According to r²SCAN, K2Sr3Br8 in C2/m has a bulk modulus B_0 of 13 GPa. At the r²SCAN+rVV10 level, Zr3Cu4Ge6 in I4/mmm shows a bulk modulus B_0 of 133 GPa. At the r²SCAN+U level, Sr7Cu16NbO24 in P1 shows a bulk modulus B_0 of 85 GPa. According to r²SCAN, Sr4OF6 in P42/nmc has a bulk modulus B_0 of 70 GPa. According to LDA, Ca4PdCu3 in Pmm2 has a bulk modulus B_0 of 50 GPa. According to r²SCAN, MnFeB3 in Cmcm has a bulk modulus B_0 of 223 GPa. According to r²SCAN, InGa7N8 in F-43m has a bulk modulus B_0 of 186 GPa. At the r²SCAN+U+rVV10 level, gamma-nickel orthosilicate shows a bulk modulus B_0 of 230 GPa. As measured, it has a bulk modulus of 223 GPa (γ, spinel, powder, isothermal, assumed K' = 4.0, hydrostatic X-ray compression). At the r²SCAN level, NiSi2P3 in Imm2 shows a bulk modulus B_0 of 115 GPa. At the r²SCAN level, AuPb4 in Ccce shows a bulk modulus B_0 of 46 GPa. According to r²SCAN+D4, V2O5 (vanadium(V) oxide) in Pnma has a bulk modulus B_0 of 48 GPa. Measurements on V2O5 (Pmmn) find a bulk modulus of 50 GPa. According to r²SCAN+rVV10, ErAsTe in Pnma has a bulk modulus B_0 of 75 GPa. According to r²SCAN+rVV10, AgP15 in P-1 has a bulk modulus B_0 of 31 GPa. At the LDA level, C54 titanium digermanide shows a bulk modulus B_0 of 134 GPa. At the r²SCAN+rVV10 level, CaZrNi2As2 in P63/mmc shows a bulk modulus B_0 of 112 GPa. At the r²SCAN+rVV10 level, Bi3Sb in R3m shows a bulk modulus B_0 of 36 GPa. According to r²SCAN, TmRu3B2 in P6/mmm has a bulk modulus B_0 of 242 GPa. At the r²SCAN+rVV10 level, Cs2PbO2 in P-1 shows a bulk modulus B_0 of 22 GPa. At the r²SCAN level, V2Ru in I4/mmm shows a bulk modulus B_0 of 253 GPa. At the r²SCAN level, Cd4Te3Se in Pmm2 shows a bulk modulus B_0 of 43 GPa. According to r²SCAN, Ba6Au3Sb in P21/m has a bulk modulus B_0 of 23 GPa. According to r²SCAN, Co4Ni3 in P63/m has a bulk modulus B_0 of 224 GPa. At the r²SCAN+rVV10 level, Ta6Mo5Os in Immm shows a bulk modulus B_0 of 258 GPa. At the r²SCAN+rVV10 level, Ag2SnSeS2 in Cmc21 shows a bulk modulus B_0 of 53 GPa.